DFT results

We ran r2SCAN on r2SCAN+rVV10 geometries on a Ti atom (in C6H18N3O3Ti; bonded to 3 N, and to O of the surface) of the adsorbed product of the step O-Ti(NMe2)3* + O3 → O-Ti(NMe2)2(NMeCH2-OOOH)* (earlier: Ti(NMe2)4 binds at O-H and loses NMe2 as HNMe2) on hydroxylated anatase TiO2(001), with 4.7 terminal OH per nm² (coverage 0.78 per nm²) (remark: the real surface's full reconstruction is left out; the product may have lower forms) and found that its net Bader charge of the titanium atom in the ground state is 2.07 e, its net Bader charge of the core-ionized titanium atom, core-hole charge included is 1.81 e and its Bader electrons gained by the adsorbate upon core-hole creation (overestimates the charge transfer) is 0.26.
When a Ti atom (in F3Ti; bonded to 3 F, and to N of the surface) of the adsorbed product of the step N-H* + TiF4 → N-TiF3* + HF on TiN(111) with a full NH adlayer extending the nitrogen sublattice (at a coverage of 1.08/nm²) is calculated with r2SCAN on r2SCAN+rVV10 geometries (remark: an idealized termination; the product may have lower forms), the net Bader charge of the titanium atom in the ground state is 2.24 e, the net Bader charge of the core-ionized titanium atom, core-hole charge included is 1.91 e and the Bader electrons gained by the adsorbate upon core-hole creation (overestimates the charge transfer) is 1.22.